Computed values

[r²SCAN+rVV10] Mg+Si co-substituted rocksalt GaN (cation-site fractions: 25% Mg, 25% Si), stress-free, one quasi-random Ga24Mg12Si12N48 cell: effective coordination number of Ga = 5.6, mean bond length of Ga = 2.082 Å, effective coordination number of Si = 5.3, mean bond length of Si = 1.910 Å, effective coordination number of Mg = 5.9, mean bond length of Mg = 2.163 Å
[r²SCAN+rVV10] Nd-doped wurtzite GaN with Nd on 8.33% of cation sites, stress-free, one quasi-random Ga44Nd4N48 cell: effective coordination number of Ga = 4.0, mean bond length of Ga = 1.954 Å, effective coordination number of Nd = 4.0, mean bond length of Nd = 2.282 Å, effective coordination number of N = 3.8, mean bond length of N = 1.961 Å
[r²SCAN+rVV10] Dy-doped rocksalt GaN with 25% of the cation sites substituted, stress-free, one quasi-random Ga36Dy12N48 cell: effective coordination number of Ga = 4.5, mean bond length of Ga = 2.054 Å, effective coordination number of Dy = 5.6, mean bond length of Dy = 2.356 Å, effective coordination number of N = 4.3, mean bond length of N = 2.097 Å
[r²SCAN+rVV10] layered hexagonal (held flat) GaN with Sc on 50% of the cation sites, clamped to the wurtzite phase's (0001) plane at +2% biaxial strain, one quasi-random Ga24Sc24N48 cell: effective coordination number of Ga = 3.7, mean bond length of Ga = 1.965 Å, effective coordination number of Sc = 4.6, mean bond length of Sc = 2.110 Å, effective coordination number of N = 4.0, mean bond length of N = 2.034 Å
[r²SCAN+rVV10] Hf0.5Zr0.5O2 (polar orthorhombic Pca2₁) doped with Ga on 12.5% of the cation sublattice and charge-balanced by vacancies on 3.12% of O sites, (001) film at +2% biaxial strain, one quasi-random Hf14Zr14Ga4O62 cell (remark: the polar phase is strongly distorted): effective coordination number of Ga = 5.0, mean bond length of Ga = 1.964 Å, effective coordination number of Hf = 6.1, mean bond length of Hf = 2.119 Å, effective coordination number of Zr = 6.2, mean bond length of Zr = 2.136 Å
[r²SCAN+rVV10] ZrO2 (polar orthorhombic Pca2₁) doped with Ga on 6.25% of the cation sublattice and charge-balanced by vacancies on 1.56% of O sites, (111) film at +2% biaxial strain, one quasi-random Zr30Ga2O63 cell: effective coordination number of Ga = 5.0, mean bond length of Ga = 1.970 Å, effective coordination number of Zr = 6.4, mean bond length of Zr = 2.142 Å, effective coordination number of O = 3.2, mean bond length of O = 2.132 Å
[r²SCAN+rVV10] zinc blende Ga0.75Sc0.25N with Y on 16.7% of the cation sites, stress-free, one quasi-random Ga28Sc12Y8N48 cell: effective coordination number of Ga = 4.0, mean bond length of Ga = 1.975 Å, effective coordination number of Sc = 4.0, mean bond length of Sc = 2.081 Å, effective coordination number of Y = 4.0, mean bond length of Y = 2.220 Å
[r²SCAN+rVV10] h-BN-like GaN with 50% Gd substitution on the cation sublattice, layers constrained to be planar, stress-free, one quasi-random Ga24Gd24N48 cell: effective coordination number of Ga = 3.3, mean bond length of Ga = 1.966 Å, effective coordination number of Gd = 4.5, mean bond length of Gd = 2.324 Å, effective coordination number of N = 3.2, mean bond length of N = 2.086 Å